[DFT (LDA)] C40 NbSi2 [P6222], (0001) surface, 8.8 Å film (remark: doubtful: it includes the strain energy of another functional's geometry): surface energy = 2.57 J/m2
[DFT-r2SCAN] aluminium antimonide, (110) facet, t_film = 8.8 Å: surface energy = 0.65 J/m2
[PET-OMat-S (machine-learned potential)] tetragonal Al2IrRh [P4/mmm], (110) facet, t_film = 8.4 Å: surface energy = 1.79 J/m2
[DFT (LDA)] orthorhombic Ge2PbSi [Pmn21], (100) facet, t_film = 6.3 Å (remark: doubtful: it includes the strain energy of another functional's geometry): surface energy = 0.72 J/m2
[DFT-PBE] bcc elemental potassium, (110) facet, t_film = 7.4 Å: surface energy = 0.10 J/m2 [observed: K (bcc, Im-3m): mean surface energy 0.149 J/m²]
[MACE-MPA-0+D3(BJ) (machine-learned potential)] tetragonal BaBiBrO2 [I4mm], (100) facet, t_film = 4.1 Å: surface energy = 0.57 J/m2
[PET-MAD-S 1.6 (machine-learned potential)] monoclinic ordered PtGe0.5Si0.5 [P21/m], (010) facet, t_film = 7.4 Å: surface energy = 1.41 J/m2
[PET-MAD-S 1.6 (machine-learned potential)] tetragonal GeMoSi3W [P4mm], (110) facet, t_film = 6.8 Å: surface energy = 2.03 J/m2
[DFT-PBE] hexagonal CMoNNb [P63mc], (11-20) facet, t_film = 5.9 Å: surface energy = 2.77 J/m2
[r2SCAN+D4] GaAl4Sb5 [Imm2], (100) surface, 6.5 Å film (remark: doubtful: it includes the strain energy of another functional's geometry): surface energy = 0.75 J/m2
[DFT-r2SCAN] trigonal PdSeTe [P3m1], (11-20) facet, t_film = 7.8 Å: surface energy = 0.68 J/m2
[PET-OMat-S (machine-learned potential)] FeMoSi2 [P21], (001) surface, 9.4 Å film: surface energy = 2.37 J/m2